{"compound": "amorphous indium gallium zinc oxide with an atomic ratio of In:Ga:Zn = 5:1:3", "system": "O atom (bonded to 3 In and 1 Zn; to 2 In and 1 Zn without the defect; 3.32 Å from the defect) at an O vacancy (charge 0; the missing O was bonded to 4 In; nearest metals In at 1.7 Å, In at 1.9 Å, In at 2.1 Å, In at 2.6 Å and Zn at 3.2 Å)", "method": "LAK on r²SCAN geometries", "remark": "such values missed their lab check; a learned potential made the glass; it may ionize in a larger cell", "electric quadrupole coupling constant C_Q of the O-17 nucleus [MHz]": -2.52}
{"compound": "InGaZnO4 in the amorphous phase", "system": "O atom (bonded to 2 In, 1 Ga and 1 Zn; 3.07 Å from the defect) at interstitial H (charge +1; as a hydroxyl; nearest metals In at 2.5 Å, Ga at 2.6 Å, Ga at 2.7 Å, Zn at 2.7 Å and In at 3.0 Å)", "method": "LAK on r²SCAN geometries", "remark": "such values missed their lab check; a learned potential made the glass; the sign means little, as η is near 1", "electric quadrupole coupling constant C_Q of the O-17 nucleus [MHz]": -1.76}
{"compound": "amorphous In-Ga-Zn oxide (In:Ga:Zn = 4:2:3)", "system": "O atom (bonded to 1 In and 3 Zn; 3.05 Å from the defect) at an O vacancy holding one H (charge -1; as H on metal; the missing O was bonded to 1 In, 1 Ga and 2 Zn; nearest metals Ga at 1.7 Å, Zn at 2.1 Å, In at 2.5 Å, Zn at 2.9 Å and Zn at 3.5 Å)", "method": "LAK on r²SCAN geometries", "remark": "such values missed their lab check; a learned potential made the glass; it may ionize in a larger cell; metals trap two of the electrons, and in HSE06 such forms are almost never as stable as charge +1", "electric quadrupole coupling constant C_Q of the O-17 nucleus [MHz]": 1.81}
{"compound": "amorphous In-Ga-Zn oxide (In:Ga:Zn = 3:1:2)", "system": "O atom (neighbours Ga at 1.90 Å (which has 4 O), Zn at 1.98 Å (4 O), In at 2.13 Å (5 O); 1.72 Å from the defect) at an O vacancy (charge +2; the missing O was bonded to 3 In and 1 Ga; nearest metals Ga at 2.2 Å, In at 2.3 Å, In at 2.4 Å, In at 2.5 Å and Zn at 3.2 Å)", "method": "LAK on r²SCAN geometries", "remark": "such values missed their lab check; a learned potential made the glass", "electric quadrupole coupling constant C_Q of the O-17 nucleus [MHz]": 2.18, "η_Q": 0.71}
{"compound": "amorphous indium gallium zinc oxide with an atomic ratio of In:Ga:Zn = 10:1:1", "system": "O atom (bonded to 4 In at 2.11 to 2.30 Å) (the lower in coupling of 2 such), sample 3, generated by quenching, no defect introduced", "method": "LAK on r²SCAN geometries", "remark": "such values missed their lab check; a learned potential made the glass", "electric quadrupole coupling constant C_Q of the O-17 nucleus [MHz]": 1.20}
{"compound": "amorphous InZnO_x (In/Zn = 1/2)", "system": "O atom (bonded to 1 In and 3 Zn at 2.01 to 2.17 Å), sample 1, generated by quenching, no defect introduced", "method": "HSE06 on r²SCAN geometries", "remark": "such values missed their lab check; a learned potential made the glass", "electric quadrupole coupling constant C_Q of the O-17 nucleus [MHz]": 3.77}
{"compound": "amorphous In-Ga-Zn oxide (In:Ga:Zn = 1:1:4)", "system": "O atom (bonded to 2 Ga and 1 Zn at 1.85 to 2.06 Å), defect-free, quenched sample 2", "method": "HSE06 on r²SCAN geometries", "remark": "such values missed their lab check; a learned potential made the glass", "electric quadrupole coupling constant C_Q of the O-17 nucleus [MHz]": -3.71}
{"compound": "amorphous In-Ga-Zn oxide (In:Ga:Zn = 1:3:2)", "system": "O atom (bonded to 1 In, 1 Ga and 1 Zn; 3.07 Å from the defect) at an O vacancy holding one H (charge -1; as H on metal; the missing O was bonded to 1 In and 2 Ga; nearest metals Ga at 1.5 Å, Ga at 1.7 Å, In at 2.7 Å, Zn at 3.1 Å and In at 3.5 Å)", "method": "HSE06 on r²SCAN geometries", "remark": "such values missed their lab check; a learned potential made the glass; metals trap two of the electrons, and in HSE06 such forms are almost never as stable as charge +1", "electric quadrupole coupling constant C_Q of the O-17 nucleus [MHz]": 5.43}